Calculations on RhPt2Sn [P4/mmm] (-1.2% uniaxial strain along [110]) with DFT-HSE06 (remark: without LO-TO splitting) yield a highest phonon wavenumber at q = 0 (without LO–TO splitting) of 210 cm⁻¹.

Calculations on tetragonal Ga2AlNP2 [I-4m2] (-3% axial strain in the [001] direction) with DFT-PBEsol (remark: without LO-TO splitting) yield a highest phonon wavenumber at q = 0 (without LO–TO splitting) of 508 cm⁻¹.

Calculations on Ca2Pt3Au [R-3m] with PET-OMat-S (machine-learned potential) (remark: without LO-TO splitting) yield a highest phonon wavenumber at q = 0 (without LO–TO splitting) of 204 cm⁻¹.

With optB86b-vdW, we obtain for β-PbO [Pbcm] (+1% biaxial strain in the (100) plane) (remark: without LO-TO splitting) a highest phonon wavenumber at q = 0 (without LO–TO splitting) of 411 cm⁻¹.

Calculations on InGa5As6 [P31m] with GFN1-xTB (tight binding) (remark: without LO-TO splitting) yield a highest phonon wavenumber at q = 0 (without LO–TO splitting) of 243 cm⁻¹.

Calculations on orthorhombic Zr4CN [Cmmm] ((010) in-plane biaxial strain of +1%) with DFT-r2SCAN (remark: without LO-TO splitting) yield a highest phonon wavenumber at q = 0 (without LO–TO splitting) of 584 cm⁻¹.

Calculations on rhombohedral ordered Ge0.75Sn0.25 [R3m] with PET-OMAD-S (machine-learned potential) (remark: without LO-TO splitting) yield a highest phonon wavenumber at q = 0 (without LO–TO splitting) of 260 cm⁻¹.

With PET-OMAD-S (machine-learned potential), we obtain for GaAl5As6 [Pmm2] (remark: without LO-TO splitting) a highest phonon wavenumber at q = 0 (without LO–TO splitting) of 370 cm⁻¹.

With HSE06+D3(BJ), we obtain for ZrSnPtS6 [P3m1] (+2.25% shear strain between [1-100] and [0001]) (remark: without LO-TO splitting) a highest phonon wavenumber at q = 0 (without LO–TO splitting) of 384 cm⁻¹.

With DFT-PBEsol, we obtain for rhombohedral ordered Si0.5Ge0.3Sn0.2 [R3m] (under 4 GPa) (remark: without LO-TO splitting) a highest phonon wavenumber at q = 0 (without LO–TO splitting) of 489 cm⁻¹.

With DFT-PBEsol, we obtain for orthorhombic Ti3Au2NiGaAl2 [Amm2] (remark: without LO-TO splitting) a highest phonon wavenumber at q = 0 (without LO–TO splitting) of 330 cm⁻¹.

Calculations on trigonal Sn2S2SeTe [P3m1] (lattice fixed to that of Zr2S2SeTe) with rVV10 (remark: without LO-TO splitting) yield a highest phonon wavenumber at q = 0 (without LO–TO splitting) of 298 cm⁻¹.

Calculations on kotulskite (PdTe) [P63/mmc] (+2.4% uniaxial strain along [1-100], other dimensions held) with DFT-r2SCAN (remark: without LO-TO splitting) yield a highest phonon wavenumber at q = 0 (without LO–TO splitting) of 164 cm⁻¹.

With Stillinger-Weber (force field), we obtain for trigonal Cd3Se2Te [P3m1] (remark: without LO-TO splitting) a highest phonon wavenumber at q = 0 (without LO–TO splitting) of 250 cm⁻¹.

Calculations on rock-salt TaO with DFT (LDA) (remark: without LO-TO splitting) yield a highest phonon wavenumber at q = 0 (without LO–TO splitting) of 181 cm⁻¹.

Calculations on tetragonal NOClF4 [I4cm] (under 3 GPa) with HSE06+D3 (remark: without LO-TO splitting) yield a highest phonon wavenumber at q = 0 (without LO–TO splitting) of 2448 cm⁻¹.

Calculations on rhombohedral Ti2Pd2GeSi [R3m] with DFT-r2SCAN (remark: without LO-TO splitting) yield a highest phonon wavenumber at q = 0 (without LO–TO splitting) of 311 cm⁻¹.

Calculations on BaAg2Se2 [P-3m1] (on the lattice of SrAg2Se2) with DFT-HSE06 (remark: without LO-TO splitting) yield a highest phonon wavenumber at q = 0 (without LO–TO splitting) of 173 cm⁻¹.

Calculations on trigonal Cd3ZnS2Se2 [P3m1] with DFT-PBEsol (remark: without LO-TO splitting) yield a highest phonon wavenumber at q = 0 (without LO–TO splitting) of 296 cm⁻¹.

With SevenNet-0 (machine-learned potential), we obtain for TiN [P-62m] (remark: without LO-TO splitting) a highest phonon wavenumber at q = 0 (without LO–TO splitting) of 577 cm⁻¹.

Calculations on rhombohedral Ba2AgCu [R3m] with DFT (LDA) (remark: without LO-TO splitting) yield a highest phonon wavenumber at q = 0 (without LO–TO splitting) of 190 cm⁻¹.

With DFT-HSE06, we obtain for trigonal BaSrPd2Zn2 [P-3m1] (remark: without LO-TO splitting) a highest phonon wavenumber at q = 0 (without LO–TO splitting) of 167 cm⁻¹.

With DFT-PBEsol, we obtain for CeSH [P63/mmc] (on the lattice of CeSeH) (remark: without LO-TO splitting) a highest phonon wavenumber at q = 0 (without LO–TO splitting) of 1069 cm⁻¹.

Calculations on rhombohedral NaMnCl3 [R-3] ((11-20) in-plane biaxial strain of +3%) with DFT-PBEsol (remark: without LO-TO splitting) yield a highest phonon wavenumber at q = 0 (without LO–TO splitting) of 238 cm⁻¹.

With PET-OMat-S (machine-learned potential), we obtain for rhombohedral ordered HgSe0.5Te0.5 [R3m] ((11-20) in-plane biaxial strain of +4.5%) (remark: without LO-TO splitting) a highest phonon wavenumber at q = 0 (without LO–TO splitting) of 140 cm⁻¹.

Calculations on BaBiO2I [I4mm] (+4.5% shear strain between [100] and [001]) with DFT-PBEsol (remark: without LO-TO splitting) yield a highest phonon wavenumber at q = 0 (without LO–TO splitting) of 395 cm⁻¹.

With DFT-PBEsol, we obtain for monoclinic La2Fe2Al2C [C2/m] ((001) in-plane biaxial strain of +1.6%) (remark: without LO-TO splitting) a highest phonon wavenumber at q = 0 (without LO–TO splitting) of 849 cm⁻¹.

With PBEsol+D3, we obtain for tetragonal OF2 [I41/amd] (under 2 GPa) (remark: without LO-TO splitting) a highest phonon wavenumber at q = 0 (without LO–TO splitting) of 938 cm⁻¹.

With DFT-r2SCAN, we obtain for trigonal Al3NPAs [P3m1] (under 16 GPa) (remark: without LO-TO splitting) a highest phonon wavenumber at q = 0 (without LO–TO splitting) of 767 cm⁻¹.

With SevenNet-0 (machine-learned potential), we obtain for orthorhombic V4AlMo3 [Fmmm] (remark: without LO-TO splitting) a highest phonon wavenumber at q = 0 (without LO–TO splitting) of 281 cm⁻¹.

Calculations on orthorhombic Cu2SnTe3 [Imm2] ((001) in-plane biaxial strain of +1.6%) with PET-MAD-S 1.6 (machine-learned potential) (remark: without LO-TO splitting) yield a highest phonon wavenumber at q = 0 (without LO–TO splitting) of 181 cm⁻¹.

With r2SCAN+D3(BJ), we obtain for monoclinic CuNCO [P21/m] (remark: without LO-TO splitting) a highest phonon wavenumber at q = 0 (without LO–TO splitting) of 2291 cm⁻¹.